Simulation summary

1. isolated neutral Li–N atom pair, energetically most favorable electronic state identified: scalar-relativistic r²SCAN HOMO energy at 0.05 Å -13.88 eV, HOMO energy at 0.07 Å -13.58 eV, HOMO energy at 0.1 Å -13.00 eV, HOMO energy at 0.125 Å -12.56 eV, HOMO energy at 0.15 Å -12.22 eV, HOMO energy at 0.2 Å -11.81 eV
2. hexagonal La<sub>2</sub>O<sub>3</sub>(0001) hydroxylated to 10.0 OH/nm², reaction O-HfCl3* + H2O → O-HfCl2(OH)* + HCl (co-reactant's ligand exchange; following O-H* + HfCl4 → O-HfCl3* + HCl; the grafted Hf is bonded to one O and two OH of the surface), 1.20 nm² surface cell: ωB97M-V//r²SCAN+rVV10 (remark: not checked against measurements) precursor-state adsorption energy before reaction (negative = bound) -0.89 eV, overall reaction energy, from separated reactants to separated products 0.58 eV, energy of the adsorbed products relative to the separated reactants, before desorption 0.09 eV, desorption energy of the gas-phase product 0.49 eV
3. zincblende SiC, ruthenium substitutional on silicon, most favourable atomic arrangement for each defect charge: DD-r²SCAN (remark: not checked against measurements) principal value of the isotropic elastic dipole tensor, P, for q = 0 (positive = expansive) 7.8 eV
4. Σ51 (117)[1-10] symmetric tilt grain boundary in CsCl-type RuAl: PBEsol (remark: not checked against measurements) excess energy of the grain boundary per unit area 1.567 J m⁻²
5. the gas-phase dissociative ionization e⁻ + AlMe3(NHMe2) → AlMe2(NHMe2)⁺ + CH3 + 2 e⁻: PBE0-D3(BJ)//ωB97X-D3(BJ) (remark: not checked against measurements) thermochemical threshold at 0 K 8.28 eV
6. amorphous InGaZnO_x (In/Ga/Zn molar ratio 3/1/2), O atom (bonded to 2 In and 2 Zn; 2.63 Å from the defect) at an O vacancy (charge 0; the missing O was bonded to 2 In, 1 Ga and 1 Zn; nearest metals Ga at 1.5 Å, In at 1.9 Å, Zn at 2.0 Å, In at 2.6 Å and Ga at 3.0 Å): LAK on r²SCAN geometries (remark: such values missed their lab check; a learned potential made the glass) ¹⁷O C_Q 2.77 MHz
7. hydroxylated α-cristobalite SiO<sub>2</sub>(101) (single silanols, 4.9 OH/nm²), band of the O-H stretch of hydrogen-bonded OH bonded to Si (one mode per cell) at the reacting site after the step Mo(CO)6 → Mo(CO)5* + CO, cell area 1.6 nm²: rev-vdW-DF2 (remark: such values missed their lab check in r2SCAN+rVV10; the product may have lower forms) wave number (harmonic) 3568 cm-1
8. combined attack of HF(aq) and H<sub>3</sub>O⁺(aq) that cleaves the Si–N bond in silicon nitride modeled as the cluster Si(NH<sub>2</sub>)<sub>2</sub>(OH)-N(SiH<sub>3</sub>)<sub>2</sub>, associative mechanism, 3 additional explicit waters, preformed etchant complex at 1 mol/L: ωB97M-V/C-PCM//B3LYP-D4 (remark: this method missed its lab check; probably overstates the barrier, as another protonated group would leave first; ωB97M-V's Si-N barriers are far below those from measured etch rates) largest free energy barrier at 25 °C measured from the reactants or any preceding minimum 49.6 kJ/mol, base-10 logarithm of the per-bond Eyring rate in s⁻¹ at 25 °C and a pre-associated etchant concentration of 1 mol L⁻¹ 4.1
9. pristine C54-TiSi<sub>2</sub>(001), MoO2Cl2 adsorbed on a full inhibitor layer of aniline (bound by aniline → C6H6N* + H*; 4.5 per nm²), at a gas pressure of 10 Pa, in a 1.57 nm² simulation cell: transition-state theory on rev-vdW-DF2//r²SCAN+rVV10 (remark: not checked against measurements; it binds more strongly between the inhibitors; rates may be too high at low temperature; the slab has a lower form; with estimated vibrations) base-10 logarithm of the equilibrium fractional coverage of the intact adsorbate at 400 °C, without reactions -10.9
10. gaseous InFCl, name: chlorofluoroindium: ωB97X-D3(BJ) harmonic wave number ν̃ of vibration 1 of 3 in order of increasing energy 109 cm-1, harmonic wave number ν̃ of vibration 2 of 3 in order of increasing energy 355 cm-1, harmonic wave number ν̃ of vibration 3 of 3 in order of increasing energy 572 cm-1
11. cubic Ge [Fd-3m], recoiling Ge atom, individual trajectory, 144-atom cell, T = 0 K, struck atom bound to 4 Ge atoms and given 17.2 eV of kinetic energy, directed about 3° from [100] and 52° from the direction of a bonding partner, Ge atom 1.5 Å forward along the recoil axis at a lateral offset of 1.9 Å: RPBE on r²SCAN geometries (remark: not checked against measurements) stored energy of the relaxed damage 4.67 eV
12. W(110) with a (2×1) array of threefold-coordinated O adatoms at a coverage of 0.5 ML, tetrakis(dimethylamido)hafnium adsorbed, 1.13 nm² supercell: r²SCAN+rVV10 (remark: not checked against measurements; the adsorbed molecule has a nearly broken bond) molecular E<sub>ads</sub>, negative for exothermic adsorption -3.06 eV
13. the aqueous cleavage of the Si-N bond of Si(NHSiH3)3-NH2 (a cluster model of silicon nitride) by water (helped by ethylenediamine), 3 further explicit waters, etchant at 1 mol/L, associative path: r²SCAN-D4/SMD//B3LYP-D4 (remark: this method missed its lab check; the change with temperature is unreliable; ωB97M-V's Si-N barriers are far below those from measured etch rates) log₁₀(k<sub>TST</sub>/s⁻¹) per bond (80 °C, [etchant] = 1 M) 3.0
14. t-HfO<sub>2</sub>:Be (P42/nmc) with 3.12% Be on the cation sublattice and 1.56% charge-compensating V_O on the O sublattice, zero pressure, one Hf<sub>31</sub>BeO<sub>63</sub> SQS: r²SCAN+rVV10 (remark: the tetragonal cell is distorted, and is tetragonal only on average; the cell is held, and may deform if free) effective polar optical phonon frequency 215 cm-1
15. gas-phase reaction Zr(NHtBu)(NMe2)3 → Zr(NMe2)3 + NHtBu: CCSD(T)//PBE0-D3(BJ) (remark: not checked against measurements) bond dissociation energy at 298 K (as an enthalpy) 401.1 kJ/mol
16. polar orthorhombic (Pca21) ZrO2 with Ga on 3.12% of the cation sites and Nb on 3.12% of the cation sites, stress-free, one quasi-random Zr30GaNbO64 cell: LDA tr(ε^S)/3 (static, relative) 25.4, static k value along the long a-axis at fixed strain 21.6, ε<sub>22</sub>^S (static) 27.6, static dielectric constant along the polar c axis at fixed strain 26.9
17. Li2Ca [Fd-3m], r2SCAN structure: PBEsol average carrier speed at the Fermi level 6.27 ×10⁵ m/s
18. interstitial H near the interface of amorphous Al2O3 on β-Ga2O3(-201), 1.2 Å into the amorphous Al2O3 from interface 2, bonded to 1 O at charge +1, bonded to 1 Ga at charge -1: r2SCAN (remark: one site in one model; the same calculation in HSE06 missed its lab check) effective Hubbard correlation energy U of the defect at charge 0 -3.34 eV
19. anatase TiO<sub>2</sub> supercell of 8 formula units with 1 Bi and 1 Ta substituting for Ti, lowest-energy configuration found, zero stress, space group P1: r²SCAN+rVV10 (remark: not checked against measurements) ECoN(Bi) 5.6, largest deviation of Bi from its ideal lattice site 0.07 Å, average distance from Ta to its bonded neighbors 1.971 Å, shortest Ta bond length 1.933 Å, ECoN(Ta) 5.9, largest deviation of Ta from its ideal lattice site 0.16 Å
20. Si–Cl bond-breaking reaction of Si(SiH<sub>3</sub>)<sub>3</sub>–Cl, a cluster model for Si following halogen-based etching, with HF<sub>2</sub>⁻(aq), 3 more waters included explicitly, 1 mol dm⁻³ etchant, proceeds directly with no adduct: ωB97M-V/SMD//B3LYP-D4 (remark: this method missed its lab check; no saddle was found, so a constrained structure stands in for it) electronic energy of the transition state relative to the separated reactants (Si-F forms and Si-Cl breaks) 9.0 kJ/mol
21. gas-phase ion-pair dissociation e⁻ + SnH<sub>2</sub>F → SnHF⁺ + H⁻ + e⁻: PBE0-D3(BJ)//ωB97X-D3(BJ) (remark: not checked against measurements) thermochemical threshold at 0 K 10.23 eV
22. bare amorphous HfO<sub>2</sub> substrate, reaction BuSH → SBu* + H* (by S-H scission; BuSH = butanethiol), at a gas pressure of 10 Pa, in a 1.19 nm² simulation cell: transition-state theory on r²SCAN+rVV10 (remark: this method missed its lab check on sticking probabilities; no saddle was found; one patch of a glass that a learned potential made; the product can fall back, so it assumes a further step that takes 1 s) log10 of the net turnover frequency in s⁻¹ at 150 °C, neglecting competing reactions 4.4, log10 of the net turnover frequency in s⁻¹ at 250 °C, neglecting competing reactions 4.4, log10 of the net turnover frequency in s⁻¹ at 350 °C, neglecting competing reactions 3.5, log10 of the net turnover frequency in s⁻¹ at 450 °C, neglecting competing reactions 1.1
23. perovskite-type SrTiO<sub>3</sub>, (110) film at +3% biaxial strain, space group Cc, pseudocubic axes a ≤ b: LDA (remark: the same calculation in PBEsol on the r2SCAN+rVV10 structure missed its lab check) ε<sub>∞</sub>,aa 6.06, clamped-ion permittivity along the b axis 6.06, high-frequency dielectric constant along c 5.73
24. gas-phase EI fragmentation of (MgF<sub>2</sub>)2 giving [MgF<sub>2</sub>]⁺ + MgF<sub>2</sub> + 2e⁻: r²SCAN-D4//ωB97X-D3(BJ) (remark: not checked against measurements) thermochemical threshold at 0 K 14.78 eV
25. In<sub>2</sub>O<sub>3</sub> in the amorphous phase, In atom (bonded to 5 O; 2.90 Å from the defect) at interstitial H (charge +1; as a hydroxyl; nearest metals In at 2.7 Å, In at 2.7 Å, In at 2.7 Å, In at 2.8 Å and In at 2.9 Å): HSE06 on r²SCAN geometries (remark: such values missed their lab check, which had only other elements; a learned potential made the glass) C_Q(¹¹⁵In) -94 MHz
26. amorphous Ta<sub>2</sub>O<sub>5</sub> film surface with an areal OH density of 4.7/nm², MoCl5 adsorbed on a full inhibitor layer of acetic acid (bound by AcOH + OH* → C2H3O2* + H2O; 3.9 per nm²), 1.27 nm² supercell: r²SCAN+rVV10 (remark: one patch of a glass that a learned potential made; the slab has a lower form) d(Mo_mol···O_inh), shortest 2.03 Å, vertical distance of the precursor's Mo above the undisturbed layer's highest heavy atom -0.1 Å, adsorbate net charge from Bader analysis -0.22 e
27. amorphous W65O35, melt-quenched: PBEsol (remark: its elements have begun to separate, so it may depend on the cell's size; not fully relaxed; a learned potential made the glass) ρ 15.5 g/cm3
28. fluorinated α-phase Al<sub>2</sub>O<sub>3</sub>(0001) with 15.3 F per square nanometre, reaction AlH* + F* + H2(g) → AlH2* + HF(g) at a top Al atom (originally bonded to 3 O and 3 F), 1.37 nm² surface cell: HSE06-D3(BJ)//r²SCAN+rVV10 (remark: not checked against measurements) reaction energy for uptake of the ligand 1.93 eV
29. melt-quenched amorphous InGaZnO<sub>4</sub> (quench rate 3 K/ps), Zn atom (bonded to 4 O; 2.86 Å from the defect) at interstitial H (charge +1; as a hydroxyl; nearest metals Ga at 2.3 Å, Ga at 2.7 Å, In at 2.8 Å, Zn at 2.9 Å and In at 3.0 Å): r2SCAN (remark: not checked against measurements; a learned potential made the glass; includes a lasting rearrangement of the glass; without the cell's charged background, about 0.2 eV higher per unit of positive charge; with the core hole its sign may differ) initial-state Zn 1s core-level shift (CLS) from the mean Zn binding energy in the defect-free film 0.18 eV, initial-state contribution to the Zn 1s binding energy shift, referenced to the same atom with no defect present -0.04 eV
30. wurtzite AlN [P63mc], B on N's site, charge -2, no free-carrier scattering, 1e20 defects/cm³: r²SCAN + T-matrix and Boltzmann transport (remark: this method missed its lab check on dopants that give free carriers; the defect's scattering is probably a little low; the change in the bonds probably reaches beyond the atoms calculated) in-plane (⊥ c) lattice thermal conductivity at 300 K 194 W m-1 K-1, c-axis lattice thermal conductivity κ<sub>L</sub> at 300 K 177 W m-1 K-1
31. zincblende InP, oxygen substitutional on phosphorus, net magnetization 0 μB (q = +1), 1 μB (q = 0): r2SCAN (remark: this method missed its lab check) (+/0) level relative to the valence band maximum 0.87 eV, (+/0) level's depth below the conduction band minimum 0.16 eV
32. amorphous InGaZnO_x (In/Ga/Zn molar ratio 1/1/4), In atom (neighbours O at 2.07, 2.10, 2.15, 2.21 and 2.21 Å; nearest metal Zn at 3.04 Å), quenched structure 2, no defects: r2SCAN (remark: not checked against measurements; a learned potential made the glass) initial-state In 1s core-level shift (CLS) from the mean In binding energy in the defect-free film 0.12 eV